DFT results

crystal & system & functional & remark & result \\
\hline
the (11-27)[1-100] symmetric tilt grain boundary in hcp Ti & - & DFT-r2SCAN & this method missed its lab check; a lower structure may exist; may depend on the cell's size & GB energy 0.78 J/m2; interface excess volume per area 0.00 Å \\
OH-terminated amorphous Ta2O5 (4.7 OH nm⁻²) & reaction C5H7O2* + H* → Hacac at a full inhibitor layer of acetylacetone (enol) (bound by Hacac + OH* → C5H7O2* + H2O; 3.1 per nm²), 1.27 nm² supercell & ωB97M-V//r2SCAN+rVV10 & r2SCAN+rVV10 missed its lab check on layers' densities and losses; one patch of a glass that a learned potential made; other bonds change too; the slab has a lower form & E_rxn, separated final state 1.26 eV \\
wurtzite GaN & vacant N lattice site, q = +1 & DFT-HSE06 & a lower structure may have been missed; this charge state may not be the stable one & distance of the 3 nearest-neighbour Ga atoms from the vacant lattice site 1.97 Å; distance from the vacancy site to the 4th closest Ga atom 2.02 Å \\
amorphous oxide of Ga and Zn in the atomic ratio 1:5 & Ga atom (bonded to 4 O; 3.57 Å from the defect) at interstitial H (charge -1; as a hydroxyl; nearest metals Zn at 2.5 Å, Zn at 2.6 Å, Zn at 2.7 Å, Zn at 3.0 Å and Zn at 3.0 Å) & HSE06 on r2SCAN geometries & such values missed their lab check; a learned potential made the glass; it may ionize in a larger cell; metals trap two of the electrons, and in HSE06 such forms are almost never as stable as charge +1 & ⁷¹Ga quadrupole coupling C_Q (eQV_zz/h) -12.8 MHz \\
amorphous Al2O3 with a surface OH density of 7.2 nm⁻² & surface O atom (bonded to 2 Al, and to Ti of the adsorbate; 1.7 Å below the adsorbate-free surface's top heavy atom) beside intact adsorbed TiI4, areal coverage of 0.90 per square nanometer & r2SCAN ΔSCF on r2SCAN+rVV10 geometries & its lab check passed, but had no case like this; one small patch, and a learned potential made the glass; the surface is metastable, as it has a lower form; partly dissociated, with a bond stretched by over 18%; a bond of the surface opens & oxygen 1s ionisation energy referred to the adsorbate-free surface's vacuum level after calibration against a single measured line 535.47 eV; O 1s relative binding energy (substrate line set to zero) -0.56 eV; initial-state contribution to the O 1s core-level shift relative to the substrate peak 0.32 eV; relaxation contribution to the O 1s chemical shift with respect to the substrate peak -0.88 eV \\
rock-salt polymorph of MgO & (111)-oriented single-domain R-3m film, misfit strain u_m = +2%, pseudocubic axes ordered a ≤ b ≤ c, 0 K, fixed-strain boundary conditions & DFT (LDA) & not checked against measurements; r2SCAN+rVV10 misses the rise in permittivity seen in real (Be,Mg)O films & average total (electronic + ionic) dielectric constant 10.4; static out-of-plane permittivity 10.4; static relative permittivity along the a axis 10.4; zero-frequency dielectric constant for E ∥ b 10.4; static relative permittivity along the c axis 10.4 \\
amorphous In-Zn oxide (In:Zn = 1:3) & Zn atom (bonded to 4 O; 3.19 Å from the defect) at interstitial H (charge -1; as a hydroxyl; nearest metals Zn at 2.3 Å, Zn at 2.4 Å, In at 2.7 Å, Zn at 2.7 Å and Zn at 2.8 Å) & DFT-r2SCAN & not checked against measurements; a learned potential made the glass; it may ionize in a larger cell; metals trap two of the electrons, and in HSE06 such forms are almost never as stable as charge +1; without the cell's charged background, about 0.2 eV higher per unit of positive charge; with the core hole its sign may differ & ΔE_B(Zn 1s, initial state) with respect to the pristine-film Zn average 0.23 eV; initial-state Zn 1s core-level shift (CLS) from the same atom's binding energy in the pristine structure -0.04 eV \\
hydroxylated monoclinic ZrO2(-111), with 4.5 bridging OH per nm² & N atom (bonded to 2 C and Si, and to Zr of the surface; one of 2 alike) of intact adsorbed SiMe2(NMe2)2, coverage 0.75 per nm² & r2SCAN on r2SCAN+rVV10 geometries & a bond of the surface opens & atoms-in-molecules (AIM) charge on N in the ground state -1.49 e; net Bader charge of the core-ionized nitrogen atom, core-hole charge included -1.30 e; Bader electrons gained by the adsorbate upon core-hole creation (overestimates the charge transfer) 0.14; full span of initial-state N 1s XPS shifts within the set of like atoms (highest − lowest) 0.10 eV \\
low-density non-crystalline InGaZnO4 (mass density 5.24 g/cm³) & Zn atom (bonded to 4 O; 3.97 Å from the defect) at an O vacancy (charge 0; the missing O was bonded to 2 Ga and 1 Zn; nearest metals Ga at 1.5 Å, Ga at 1.6 Å, Zn at 1.9 Å, Zn at 3.1 Å and Ga at 3.7 Å) & DFT-r2SCAN & not checked against measurements; a learned potential made the glass; with the core hole its sign may differ & ΔE_B(Zn 1s, initial state) with respect to the pristine-film Zn average -0.05 eV; initial-state Zn 1s core-level shift (CLS) from the same atom's binding energy in the pristine structure 0.29 eV \\
gaseous AlCl(OMe) & name: chloro(methoxo)aluminium & ωB97M-V without VV10//ωB97X-D3(BJ) & - & dipole moment 1.00 D \\
reaction Ru(C2H4)Cp(CO)2* → RuCp(CO)2* + C2H4* on Ru(10-15) & - & rev-vdW-DF2 & the saddle is mainly another motion than the bond's breaking & breaking Ru-C bond distance at the TS 2.53 Å; imaginary frequency of the transition state (magnitude, rigid slab) 65 cm^-1; net adsorbate charge at the transition state from Bader analysis -1.41 e; E_ZPE(TS) − E_ZPE(IS) -0.01 eV \\
methylated amorphous SiO2 with 2.8 Si-CH3/nm² and 1.4 OH/nm² (model of SiOCH) & reaction Mo(PhEt)2 → Mo(PhEt)* + PhEt (Mo(PhEt)2 = bis(ethylbenzene)molybdenum), 1.45 nm² supercell & r2SCAN+rVV10 & not checked against measurements; one patch of a glass that a learned potential made; the slab may have a lower form & reaction energy to the adsorbed products, relative to the separated reactants 1.47 eV; ΔE_rxn (separated reactants → separated products) 2.22 eV; reaction energy for desorption of the gaseous product 0.75 eV \\
wurtzite AlN with Be on 25% of the cation sites and Si on 25% of the cation sites & stress-free, one quasi-random Al24Be12Si12N48 cell & r2SCAN+rVV10 & - & density 3.247 g/cm3; effective polar phonon frequency normal to the c axis 652 cm^-1; effective frequency of polar phonons polarised along c 625 cm^-1 \\
O at an interstitial site in amorphous In-Ga-Zn oxide (In:Ga:Zn = 4:2:3 at. ratio) & site where the 0 charge state forms a peroxide anion, each O coordinated to two In, at 2.11 and 2.29 Å for one O and 2.17 and 2.21 Å for the other & HISS & a learned potential made the glass; not checked against measurements, and a related check on crystals missed; a single hole may be bound too weakly; one site in one model & (0/-) CTL below the CBM 0.76 eV; (-/2-) CTL below the CBM 1.20 eV; acceptor ionization energy (0/-) 2.39 eV; (-/2-) CTL above the VBM 1.95 eV \\
2H-AlN & Al-site Y complexed with a vacancy on the Al sublattice, overall spin moment 1 μB when the defect charge is -2, 0 μB when it is -3, metastable arrangement when it is -2 & DD-r2SCAN & - & (2-/3-) CTL above the VBM 3.20 eV; (2-/3-) CTL below the CBM 3.44 eV \\
reaction cyclo[C(CCH2)CCHCHCH]* → cyclo[C(C)CCHCHCH]* + CH2* on Ni/Si-terminated NiSi(111) & - & rev-vdW-DF2 & not checked against measurements; the surface itself rearranges & surface reaction energy ΔE, each adsorbate in its own cell 0.05 eV \\
CHF3 adsorbed on Si(100)-(2×1), with one F on each dimer atom & coverage 0.85 per nm², intact & RPBE-D3//r2SCAN+rVV10 & not checked against measurements & binding energy to the surface (negative if bound) -0.14 eV \\
gas-phase dissociative ionization e⁻ + YCl2(NEtMe) → YCl(NEtMe)⁺ (rearranged) + Cl + 2 e⁻ & - & B2GP-PLYP-D3(BJ)//ωB97X-D3(BJ) & not checked against measurements & thermodynamic energy threshold E_thr at 0 K 10.92 eV \\
the hcp Ru(0001) / Mo-terminated W5Si3-type Mo5Si3(110) junction & listed from the bottom up, matched at 16:3 surface cells, strained by up to 1.3%, each crystal's close-packed rows turned from the last one's by 9° & r2SCAN + Landauer transport & this method missed its lab check on sharp joins of pure metals; an idealized interface; may not be converged; a lower structure may exist & specific resistance 2.06 fΩ m²; average electron reflection coefficient, incident from the bottom Ru 82.8 %; mean interface reflection probability for electrons from the upper Mo5Si3 37.1 %; Landauer conductance per unit cross-sectional area 0.2906 ×10¹⁵ S/m² \\
otherwise H-terminated Si0.25Ge0.75(001)-(2×1) & reaction Cl* + H* → HCl(g) (recombinative desorption) at the two atoms of one dimer (Si-Cl and Si-H), 2.51 nm² surface cell & rev-vdW-DF2//r2SCAN+rVV10 & not checked against measurements; one random arrangement of the alloy & E_rxn to fully separated products 2.70 eV; reaction energy to the adsorbed products, before desorption 2.44 eV; energy cost of desorbing the gaseous product from the surface 0.26 eV \\
β-Si3N4(0001) with 6.0 NH2 and 6.0 NH per nm² & gain peak (mostly the antisymmetric C-H stretch of CH3 bonded to Si) in the infrared difference spectrum (after less before, reacting groups only, field normal to the surface, 20 cm-1 line width) of the step N-H* + SiMe3Cl → N-SiMe3* + HCl, 1.5 nm² cell & r2SCAN+rVV10 & not checked against measurements; the product may have lower forms & gain in integrated IR intensity per cell, taken as that of one line of matching height 28 km/mol \\
surface step CH3CN* + O* → CH2CN* + OH* on the (110) face of molybdenum & - & optB88-vdW//rev-vdW-DF2 & not checked against measurements & surface reaction energy ΔE, each adsorbate in its own cell 1.38 eV \\
Si–O bond cleavage by H3PO4 in the low-k organosilicate cluster model Si(CH3)2F-OSiH3 in aqueous solution & associative pathway, 3 additional explicit waters, etchant concentration 1 mol/L & PBE0-D3(BJ)/SMD//B3LYP-D4 & this method missed its lab check; in ωB97M-V/SMD it lies below a neighboring minimum, so is no barrier from that side & ΔG‡(TS1) vs. separated reactants (Si–O formation, 25 °C) 76.3 kJ/mol \\
aqueous species SiH2(OH)–Si(GeH3)3 & prior to attack on the bond marked by the dash & ωB97M-V/SMD//B3LYP-D4 & - & Wiberg index of the scissile Si–Si bond to the leaving group 0.95; intrinsic atomic orbital (IAO) charge on the Si center 0.90 e; IAO charge on the leaving Si -0.11 e; ε_HOMO -9.312 eV; LUMO eigenvalue (state may have diffuse character) 0.725 eV \\